DFT results

crystal & space group & functional & result \\
\hline
ErPt$_2$Sn & P6$_3$/mmc, No. 194 & r²SCAN & avg. Bader charge (Er) 1.77 e; avg. Bader charge (Pt) -1.21 e; avg. Bader charge (Sn) 0.65 e \\
Pt$_2$RhS$_6$ & C2/m, No. 12 & r2SCAN+rVV10 & D(E$_F$) 0.36 per eV per atom \\